Simulation summary

Compound  Space group  System  Method  Remark  Net spin on the atom (in its Voronoi cell) [electrons]
zinc blende SiGe  F-43m, cubic  substitutional mercury impurity at the silicon site, an ordered alloy, charge +1, spin 3/2, about Td symmetry, nucleus: Ge with 4 Si at 2.40 Å, 6.08 Å from the atom with the most spin, mean of 12 alike  PBEsol on HSE06 geometries  the ground state is unsure; probably depends on the cell's size; sensitive to the k-mesh  0.030